Computed values

Compound & Case & Functional & Nearest-neighbour distance d$_{NN}$ of Ru (neighbour: P), charge -2 [Å] & Distance of the Ru atom from the lattice site, charge -2 [Å] \\
\hline
gallium(III) phosphide & Ru$_\text{Ga}$ & DFT (r2SCAN) & 2.25 & 0.18 \\